Calculated properties

dissociation of [Hg(CH3N5)(OH)(H2O)2]⁺ into [Hg(CH2N5)(OH)(H2O)], H2O and H⁺ in water, ligand, in any protonation state: 5-aminotetrazolate by LC-ωPBE-D3(BJ)/SMD//B3LYP-D4 with no outer waters and a literature proton hydration energy (remark: the same calculation in ωB97M-V/SMD missed its lab check; the method's mean absolute error on like measurements is 4.1 log units) → acidity constant pK_a at 25 °C 2.1
dissociation of [Cr(C4H4O6)(H2O)4]⁺ into [Cr(C4H3O6)(H2O)3], H2O and H⁺ in water, ligand, in any protonation state: L-tartrate by r2SCAN-D4/SMD//B3LYP-D4 with 12 explicit outer waters (remark: the same calculation in ωB97M-V/SMD missed its lab check; the method's mean absolute error on like measurements is 2.6 log units) → acidity constant pK_a at 25 °C 1.0
dissociation of aqueous [Cu(C3H4N2)2(H2O)3]²⁺ into [Cu(C3H4N2)2(OH)(H2O)2]⁺ and H⁺, ligand, in any protonation state: imidazole by r2SCAN-D4/SMD//B3LYP-D4 with 12 explicit outer waters (remark: the same calculation in ωB97M-V/SMD missed its lab check; the method's mean absolute error on like measurements is 2.6 log units) → acidity constant pK_a at 25 °C 5.2
aqueous-phase deprotonation [Cd(C2H8N2)(H2O)4]²⁺ → [Cd(C2H8N2)(OH)(H2O)2]⁺ + H⁺ + H2O, ligand, in any protonation state: ethylenediamine by DLPNO-CCSD(T)/CBS//B3LYP-D4 plus ωB97M-V/SMD solvation with no outer waters and a literature proton hydration energy (remark: the same calculation in ωB97M-V/SMD missed its lab check; the method's mean absolute error on like measurements is 4.4 log units) → acidity constant pK_a at 25 °C 9.8
reaction [Cd(C2H4NO2)(H2O)4]⁺(aq) ⇌ [Cd(C2H4NO2)(OH)(H2O)3](aq) + H⁺(aq), ligand, in any protonation state: glycinate by ωB97M-V/SMD//B3LYP-D4 with 12 explicit outer waters (remark: this method missed its lab check; the method's mean absolute error on like measurements is 1.6 log units) → acidity constant pK_a at 25 °C 10.9, Δ_rG° at 25 °C 62.1 kJ mol⁻¹
reaction [Cd(H3SiO4)(H2O)5]⁺(aq) ⇌ [Cd(H3SiO4)(OH)(H2O)4](aq) + H⁺(aq), ligand, in any protonation state: silicate by PBE0-D3(BJ)/SMD//B3LYP-D4 with 12 explicit outer waters (remark: the same calculation in ωB97M-V/SMD missed its lab check; the method's mean absolute error on like measurements is 2.2 log units) → acidity constant pK_a at 25 °C 9.1
the aqueous equilibrium [Zr(C6H5O7)(OH)(H2O)4] ⇌ [Zr(C6H5O7)(OH)2(H2O)2]⁻ + H2O + H⁺, ligand, in any protonation state: citrate by PBE0-D3(BJ)/SMD//B3LYP-D4 with 12 explicit outer waters (remark: the same calculation in ωB97M-V/SMD missed its lab check; the method's mean absolute error on like measurements is 2.2 log units) → acidity constant pK_a at 25 °C -0.6
the aqueous equilibrium [VO(C6H7O7)(OH)(H2O)]⁺ ⇌ [VO(C6H6O7)(OH)(H2O)] + H⁺, ligand, in any protonation state: citrate by ωB97M-V/SMD//B3LYP-D4 with no outer waters and a literature proton hydration energy (remark: this method missed its lab check; the method's mean absolute error on like measurements is 4.1 log units) → acidity constant pK_a at 25 °C -7.3, Δ_rG° at 25 °C -41.6 kJ mol⁻¹
aqueous dissociation ([Zn(C3H4N2)2(H2O)4]^2+ = [Zn(C3H4N2)2(OH)(H2O)]^+ + 2 H2O + H^+), ligand, in any protonation state: imidazole by PBE0-D3(BJ)/SMD//B3LYP-D4 with 12 explicit outer waters (remark: the same calculation in ωB97M-V/SMD missed its lab check; the method's mean absolute error on like measurements is 2.2 log units) → acidity constant pK_a at 25 °C 2.3
dissociation of [Pt(C3H3O4)(H2O)3]⁺ into [Pt(C3H2O4)(H2O)2], H2O and H⁺ in water, ligand, in any protonation state: malonate by DLPNO-CCSD(T)/CBS//B3LYP-D4 plus ωB97M-V/SMD solvation with no outer waters and a literature proton hydration energy (remark: the same calculation in ωB97M-V/SMD missed its lab check; the method's mean absolute error on like measurements is 4.4 log units; a structure keeps a stray imaginary mode) → acidity constant pK_a at 25 °C -5.6
dissociation of [Mn(C5H7O2)(H2O)4]⁺ into [Mn(C5H7O2)(OH)(H2O)2], H2O and H⁺ in water, ligand, in any protonation state: acetylacetonate by PBE0-D3(BJ)/SMD//B3LYP-D4 with no outer waters and a literature proton hydration energy (remark: the same calculation in ωB97M-V/SMD missed its lab check; the method's mean absolute error on like measurements is 4.1 log units) → acidity constant pK_a at 25 °C 13.1
reaction [Y(C6H6O7)(H2O)5]⁺(aq) ⇌ [Y(C6H5O7)(H2O)5](aq) + H⁺(aq), ligand, in any protonation state: citrate by r2SCAN-D4/SMD//B3LYP-D4 with 12 explicit outer waters (remark: the same calculation in ωB97M-V/SMD missed its lab check; the method's mean absolute error on like measurements is 2.6 log units) → acidity constant pK_a at 25 °C 3.8
the aqueous equilibrium [Hg(C2H3O2)(H2O)3]⁺ ⇌ [Hg(C2H3O2)(OH)(H2O)2] + H⁺, ligand, in any protonation state: acetate by LC-ωPBE-D3(BJ)/SMD//B3LYP-D4 with no outer waters and a literature proton hydration energy (remark: the same calculation in ωB97M-V/SMD missed its lab check; the method's mean absolute error on like measurements is 4.1 log units) → acidity constant pK_a at 25 °C -0.1
aqueous acid–base equilibrium [WO(H2PO4)2(OH)2(H2O)] ⇌ H⁺ + [WO2(H2PO4)2(OH)(H2O)]⁻, ligand, in any protonation state: phosphate by ωB97M-V/C-PCM//B3LYP-D4 with no outer waters and a literature proton hydration energy (remark: the same calculation in ωB97M-V/SMD missed its lab check) → acidity constant pK_a at 25 °C -9.1
the aqueous equilibrium [FeCl3(H2O)3] ⇌ [FeCl3(OH)(H2O)]⁻ + H2O + H⁺ by ωB97M-V/SMD//B3LYP-D4 with no outer waters and a literature proton hydration energy (remark: this method missed its lab check; the method's mean absolute error on like measurements is 4.1 log units) → acidity constant pK_a at 25 °C 0.7, Δ_rG° at 25 °C 3.9 kJ mol⁻¹
aqueous acid–base equilibrium [Mg(C2H6O7P2)(H2O)4] ⇌ H⁺ + [Mg(C2H5O7P2)(H2O)4]⁻, ligand, in any protonation state: 1-hydroxyethane-1,1-diphosphonate by r2SCAN-D4/SMD//B3LYP-D4 with 12 explicit outer waters (remark: the same calculation in ωB97M-V/SMD missed its lab check; the method's mean absolute error on like measurements is 2.6 log units) → acidity constant pK_a at 25 °C 6.4
aqueous-phase deprotonation [Hf(C4H4O6)(H2O)6]²⁺ → [Hf(C4H3O6)(H2O)5]⁺ + H⁺ + H2O, ligand, in any protonation state: L-tartrate by ωB97M-V/SMD//B3LYP-D4 with 12 explicit outer waters (remark: this method missed its lab check; the method's mean absolute error on like measurements is 1.6 log units) → acidity constant pK_a at 25 °C -2.7, Δ_rG° at 25 °C -15.2 kJ mol⁻¹
dissociation of [Sn(H3SiO4)(H2O)4]⁺ into [Sn(H3SiO4)(OH)(H2O)2], H2O and H⁺ in water, ligand, in any protonation state: silicate by LC-ωPBE-D3(BJ)/SMD//B3LYP-D4 with no outer waters and a literature proton hydration energy (remark: the same calculation in ωB97M-V/SMD missed its lab check; the method's mean absolute error on like measurements is 4.1 log units) → acidity constant pK_a at 25 °C 1.5
reaction [Pt(C2H4NO2)(H2O)2]⁺(aq) ⇌ [Pt(C2H4NO2)(OH)(H2O)](aq) + H⁺(aq), ligand, in any protonation state: glycinate by ωB97M-V/SMD//B3LYP-D4 with 12 explicit outer waters (remark: this method missed its lab check; the method's mean absolute error on like measurements is 1.6 log units) → acidity constant pK_a at 25 °C 5.9, Δ_rG° at 25 °C 33.9 kJ mol⁻¹
ionization equilibrium [TaOF2(OH)2(H2O)]⁻ ⇌ H⁺ + [TaOF2(OH)3]²⁻ in water by DLPNO-CCSD(T)/CBS//B3LYP-D4 plus ωB97M-V/SMD solvation with no outer waters and a literature proton hydration energy (remark: the same calculation in ωB97M-V/SMD missed its lab check; the method's mean absolute error on like measurements is 4.4 log units) → acidity constant pK_a at 25 °C 13.2
the aqueous equilibrium [Ru(C2O4)(H2O)4] ⇌ [Ru(C2O4)(OH)(H2O)3]⁻ + H⁺, ligand, in any protonation state: oxalate by PBE0-D3(BJ)/SMD//B3LYP-D4 with 12 explicit outer waters (remark: the same calculation in ωB97M-V/SMD missed its lab check; the method's mean absolute error on like measurements is 2.2 log units) → acidity constant pK_a at 25 °C 8.4
aqueous acid–base equilibrium [Cu(CH2N5)2(H2O)3] ⇌ H⁺ + [Cu(CH2N5)2(OH)(H2O)2]⁻, ligand, in any protonation state: 5-aminotetrazolate by PBE0-D3(BJ)/SMD//B3LYP-D4 with no outer waters and a literature proton hydration energy (remark: the same calculation in ωB97M-V/SMD missed its lab check; the method's mean absolute error on like measurements is 4.1 log units) → acidity constant pK_a at 25 °C 9.1
aqueous-phase deprotonation [Au(C2H5NO2)(OH)(H2O)2]²⁺ → [Au(C2H4NO2)(OH)(H2O)]⁺ + H⁺ + H2O, ligand, in any protonation state: glycinate by PBE0-D3(BJ)/SMD//B3LYP-D4 with 12 explicit outer waters (remark: the same calculation in ωB97M-V/SMD missed its lab check; the method's mean absolute error on like measurements is 2.2 log units; a structure keeps a stray imaginary mode) → acidity constant pK_a at 25 °C -5.4
the aqueous equilibrium [Sc(NO3)(H2O)5]²⁺ ⇌ [Sc(NO3)(OH)(H2O)4]⁺ + H⁺, ligand, in any protonation state: nitrate by DLPNO-CCSD(T)/CBS//B3LYP-D4 plus ωB97M-V/SMD solvation with no outer waters and a literature proton hydration energy (remark: the same calculation in ωB97M-V/SMD missed its lab check; the method's mean absolute error on like measurements is 4.4 log units) → acidity constant pK_a at 25 °C 2.2
reaction [Hg(HSO4)(H2O)5]⁺(aq) ⇌ [Hg(SO4)(H2O)5](aq) + H⁺(aq), ligand, in any protonation state: sulfate by r2SCAN-D4/SMD//B3LYP-D4 with no outer waters and a literature proton hydration energy (remark: the same calculation in ωB97M-V/SMD missed its lab check; the method's mean absolute error on like measurements is 4.0 log units) → acidity constant pK_a at 25 °C -2.2
reaction [Bi(C2O4)(H2O)6]⁺ ⇌ [Bi(C2O4)(OH)(H2O)3] + 2 H2O + H⁺ in aqueous solution, ligand, in any protonation state: oxalate by ωB97M-V/C-PCM//B3LYP-D4 with no outer waters and a literature proton hydration energy (remark: the same calculation in ωB97M-V/SMD missed its lab check) → acidity constant pK_a at 25 °C -3.1
aqueous acid–base equilibrium [WO2(C2H3O2)(OH)(H2O)2] ⇌ H⁺ + [WO2(C2H3O2)(OH)2(H2O)]⁻, ligand, in any protonation state: acetate by DLPNO-CCSD(T)/CBS//B3LYP-D4 plus ωB97M-V/SMD solvation with no outer waters and a literature proton hydration energy (remark: the same calculation in ωB97M-V/SMD missed its lab check; the method's mean absolute error on like measurements is 4.4 log units) → acidity constant pK_a at 25 °C 2.3
dissociation of [La(C3H2O4)(H2O)8]⁺ into [La(C3H2O4)(OH)(H2O)6], H2O and H⁺ in water, ligand, in any protonation state: malonate by ωB97M-V/C-PCM//B3LYP-D4 with no outer waters and a literature proton hydration energy (remark: the same calculation in ωB97M-V/SMD missed its lab check) → acidity constant pK_a at 25 °C 9.2
dissociation of [Sr(C4H5O6)(H2O)7]⁺ into [Sr(C4H4O6)(H2O)6], H2O and H⁺ in water, ligand, in any protonation state: L-tartrate by r2SCAN-D4/SMD//B3LYP-D4 with no outer waters and a literature proton hydration energy (remark: the same calculation in ωB97M-V/SMD missed its lab check; the method's mean absolute error on like measurements is 4.0 log units) → acidity constant pK_a at 25 °C 3.5
reaction [Ba(C6H5O2)(H2O)8]⁺ ⇌ [Ba(C6H4O2)(H2O)6] + 2 H2O + H⁺ in aqueous solution, ligand, in any protonation state: catecholate by PBE0-D3(BJ)/SMD//B3LYP-D4 with 12 explicit outer waters (remark: the same calculation in ωB97M-V/SMD missed its lab check; the method's mean absolute error on like measurements is 2.2 log units) → acidity constant pK_a at 25 °C 9.3
the aqueous equilibrium [Ru(C2H4NO2)(H2O)4]⁺ ⇌ [Ru(C2H4NO2)(OH)(H2O)3] + H⁺, ligand, in any protonation state: glycinate by PBE0-D3(BJ)/SMD//B3LYP-D4 with no outer waters and a literature proton hydration energy (remark: the same calculation in ωB97M-V/SMD missed its lab check; the method's mean absolute error on like measurements is 4.1 log units) → acidity constant pK_a at 25 °C 13.2
dissociation of aqueous [Zn(C2H3N3)2(H2O)4]²⁺ into [Zn(C2H2N3)(C2H3N3)(H2O)4]⁺ and H⁺, ligand, in any protonation state: 1,2,4-triazole by LC-ωPBE-D3(BJ)/SMD//B3LYP-D4 with no outer waters and a literature proton hydration energy (remark: the same calculation in ωB97M-V/SMD missed its lab check; the method's mean absolute error on like measurements is 4.1 log units) → acidity constant pK_a at 25 °C 7.8